Computed values

[r²SCAN] Sr2Ir2In (C2/c): calculated band gap = 0.00 eV